[PET-OMAD-S (machine-learned potential)] MgScGaS4 [Imma]: V/N = 20 A^3/atom